Task: estimate the PBEsol result for Au2MgSiS4 (space group Pmn21).
Answer: average electron effective mass 0.53 m_0

Q: What does PBEsol+D3(BJ) give for Li3AgCl4 (space group I-42m)?
A: The average electron effective mass is 0.47 m_0.

Task: estimate the PBEsol result for K2CdPbO4 (space group I-42m).
Answer: average electron effective mass 0.37 m_0

Task: estimate the PBEsol result for MgSnN2 (space group I-42d).
Answer: average electron effective mass 0.13 m_0

Q: What does r²SCAN+D4 give for Cs3Bi3SeS5 (space group Cm)?
A: The average electron effective mass is 0.24 m_0.

Q: What does r²SCAN give for La4Lu2O9 (space group P-3m1) (remark: doubtful)?
A: The average electron effective mass is 1.59 m_0.

Task: estimate the HLE16 result for KGaAsH (space group P3m1).
Answer: average electron effective mass 0.13 m_0

Q: What does PBEsol give for Fr2Na3I3Cl2 (space group Cm)?
A: The average electron effective mass is 0.31 m_0.

Q: What does TASK give for InGaAlN3 (space group P3m1)?
A: The average electron effective mass is 0.19 m_0.

Q: What does r²SCAN give for Be4CdZn3Se8 (space group P3m1)?
A: The average electron effective mass is 0.20 m_0.

Task: estimate the r²SCAN result for Ca3Se2Te (space group P-3m1).
Answer: average electron effective mass 0.39 m_0

Task: estimate the r²SCAN+rVV10 result for Be2HgZnTe4 (space group Pmm2).
Answer: average electron effective mass 0.27 m_0

Q: What does WC give for LiScNiSi (space group F-43m) (remark: doubtful)?
A: The average electron effective mass is 0.92 m_0.

Q: What does mBEEF give for Mo3S5Te (space group Cm)?
A: The average electron effective mass is 0.81 m_0.

Task: estimate the LDA result for InGa5Al2P8 (space group R3m).
Answer: average electron effective mass 0.12 m_0

Task: estimate the N12 result for MgCd3Hg2S6 (space group P3m1).
Answer: average electron effective mass 0.13 m_0

Task: estimate the PBEsol result for Ba5SSe4 (space group Immm) (remark: doubtful).
Answer: average electron effective mass 0.41 m_0

Task: estimate the r²SCAN result for Sn2PbSiO8 (space group Cmmm).
Answer: average electron effective mass 0.20 m_0

Q: What does r²SCAN+SOC give for Na2PdClBr3 (space group Amm2)?
A: The average electron effective mass is 0.64 m_0.

Task: estimate the r²SCAN result for In2Ga3AlP6 (space group P3m1).
Answer: average electron effective mass 0.19 m_0

Task: estimate the HSE06 result for TlGa3Al2Sb6 (space group P3m1) (remark: doubtful: the gap is so narrow that the bands may be inverted).
Answer: average electron effective mass 0.05 m_0

Task: estimate the rSCAN result for HgSb2Te2Cl2 (space group C2/m).
Answer: average electron effective mass 0.17 m_0

Task: estimate the r²SCAN+rVV10 result for Cs2Ag2TiSe4 (space group C222).
Answer: average electron effective mass 0.80 m_0

Q: What does SOGGA give for Ca3Zn5O8 (space group P3m1)?
A: The average electron effective mass is 0.26 m_0.